Computed values

formula & system & functional & remark & log10 of the reactive sticking coefficient at 300 °C, neglecting site blocking by the layer \\
\hline
the reaction MoCp2Cl2* → MoCp2Cl* + Cl* on Mo(110) precovered with 5.7 CH3 per nm² & 1.75 nm² cell & harmonic transition-state theory on rev-vdW-DF2 & this method missed its lab check on clean surfaces' barriers; any barrier to entering the layer is left out; may be too fast, as any rise to the separated fragments isn't counted & -0.1 \\
reaction Ru(dmpd)2* → Ru(CH3C(CH)CHC(CH2)CH3)(dmpd)* + H* on Ru(0001) precovered with 1.3 dmpd per nm² & 1.59 nm² cell, dmpd: 2,4-dimethylpentadienyl & harmonic transition-state theory on optB88-vdW//rev-vdW-DF2 & the same calculation in rev-vdW-DF2 missed its lab check on clean surfaces' barriers; any barrier to entering the layer is left out; may be too fast, as any rise to the separated fragments isn't counted & 0.0 \\